First-principles data

FrNiGaF6 (Imma) by r²SCAN+U shifted to the HSE06 gap -> n_∞ 1.53, ion-clamped dielectric constant 2.34, 589 nm refractive index 1.54, optical birefringence (λ → ∞) 0.010, birefringence value (Δn) at λ = 589 nm 0.010, ν_d 79